Formula	System	Functional	Remark	Result
reduced-density amorphous InGaZnO4 (ρ = 4.75 g cm⁻³)	Zn atom (bonded to 4 O; 3.63 Å from the defect) at an O vacancy holding one H (charge -1; as H on metal; the missing O was bonded to 2 In, 1 Ga and 1 Zn; nearest metals Zn at 2.1 Å, Ga at 2.2 Å, In at 2.6 Å, Ga at 3.2 Å and In at 3.2 Å)	LAK on r2SCAN geometries	such values missed their lab check; a learned potential made the glass; it may ionize in a larger cell; metals trap two of the electrons, and in HSE06 such forms are almost never as stable as charge +1; includes a lasting rearrangement of the glass	⁶⁷Zn NQCC (C_Q) 40.2 MHz
amorphous indium gallium zinc oxide with an atomic ratio of In:Ga:Zn = 4:2:3	Zn atom (bonded to 4 O; 3.70 Å from the defect) at interstitial H (charge -1; as a hydroxyl; nearest metals Zn at 2.3 Å, Zn at 2.3 Å, Zn at 2.5 Å, In at 2.7 Å and In at 3.1 Å)	HSE06 on r2SCAN geometries	such values missed their lab check; a learned potential made the glass; it may ionize in a larger cell; metals trap two of the electrons, and in HSE06 such forms are almost never as stable as charge +1	⁶⁷Zn NQCC (C_Q) -17.7 MHz
amorphous ternary oxide containing gallium and zinc in a mole ratio of 1 to 5	Zn atom (bonded to 5 O at 1.97 to 2.38 Å), sample 2, generated by quenching, no defect introduced	HSE06 on r2SCAN geometries	such values missed their lab check; a learned potential made the glass	⁶⁷Zn NQCC (C_Q) -13.5 MHz
amorphous In-Zn oxide (In:Zn = 1:5)	Zn atom (bonded to 4 O at 1.90 to 2.01 Å), defect-free, quenched sample 2	r²SCAN	such values missed their lab check; a learned potential made the glass	⁶⁷Zn NQCC (C_Q) -22.1 MHz; quadrupolar asymmetry parameter η_Q 0.34
amorphous indium gallium zinc oxide with an atomic ratio of In:Ga:Zn = 1:3:6	Zn atom (bonded to 4 O; 3.30 Å from the defect) at an O vacancy (charge 0; the missing O was bonded to 1 Ga and 3 Zn; nearest metals Zn at 1.4 Å, Zn at 1.6 Å, Zn at 2.0 Å, Ga at 2.5 Å and Zn at 2.9 Å)	r²SCAN	such values missed their lab check; a learned potential made the glass	⁶⁷Zn NQCC (C_Q) 18.2 MHz; quadrupolar asymmetry parameter η_Q 0.67
amorphous indium gallium zinc oxide with an atomic ratio of In:Ga:Zn = 1:1:2	Zn atom (bonded to 5 O at 1.97 to 2.38 Å), sample 5, generated by quenching, no defect introduced	LAK on r2SCAN geometries	such values missed their lab check; a learned potential made the glass	⁶⁷Zn NQCC (C_Q) -12.0 MHz
amorphous ternary oxide containing indium and zinc in a mole ratio of 1 to 3	Zn atom (bonded to 4 O at 1.89 to 2.22 Å), sample 4, generated by quenching, no defect introduced	HSE06 on r2SCAN geometries	such values missed their lab check; a learned potential made the glass	⁶⁷Zn NQCC (C_Q) 35.8 MHz
amorphous indium gallium zinc oxide with an atomic ratio of In:Ga:Zn = 1:1:4	Zn atom (bonded to 4 O at 1.91 to 2.03 Å), sample 3, generated by quenching, no defect introduced	r2SCAN with semicore states	such values missed their lab check; a learned potential made the glass	⁶⁷Zn NQCC (C_Q) -21.6 MHz
amorphous In-Ga-Zn oxide (In:Ga:Zn = 2:1:2)	Zn atom (bonded to 4 O; 3.48 Å from the defect) at an O vacancy (charge +2; the missing O was bonded to 1 In, 1 Ga and 1 Zn; nearest metals Zn at 2.3 Å, Ga at 2.7 Å, In at 3.0 Å, In at 3.1 Å and Ga at 3.4 Å)	r²SCAN	such values missed their lab check; a learned potential made the glass	⁶⁷Zn NQCC (C_Q) -23.5 MHz; quadrupolar asymmetry parameter η_Q 0.21
amorphous In-Ga-Zn oxide (In:Ga:Zn = 3:1:2)	Zn atom (bonded to 4 O at 1.90 to 1.99 Å), defect-free, quenched sample 6	HSE06 on r2SCAN geometries	such values missed their lab check; a learned potential made the glass; the sign means little, as η is near 1	⁶⁷Zn NQCC (C_Q) -16.1 MHz
amorphous In-Ga-Zn oxide (In:Ga:Zn = 5:1:6)	Zn atom (bonded to 5 O; 3.81 Å from the defect) at interstitial H (charge +1; as a hydroxyl; nearest metals Zn at 2.5 Å, In at 2.6 Å, In at 2.7 Å, In at 3.1 Å and Ga at 3.2 Å)	LAK on r2SCAN geometries	such values missed their lab check; a learned potential made the glass	⁶⁷Zn NQCC (C_Q) -27.9 MHz
amorphous In-Ga-Zn oxide (In:Ga:Zn = 1:3:2)	Zn atom (bonded to 5 O at 1.88 to 2.13 Å), defect-free, quenched sample 4	r2SCAN with semicore states	such values missed their lab check; a learned potential made the glass	⁶⁷Zn NQCC (C_Q) -17.3 MHz
amorphous ternary oxide containing gallium and zinc in a mole ratio of 1 to 2	Zn atom (bonded to 4 O; 3.67 Å from the defect) at interstitial H (charge +1; as a hydroxyl; nearest metals Zn at 2.5 Å, Zn at 2.5 Å, Zn at 2.5 Å, Zn at 2.9 Å and Ga at 2.9 Å)	LAK on r2SCAN geometries	such values missed their lab check; a learned potential made the glass	⁶⁷Zn NQCC (C_Q) -23.8 MHz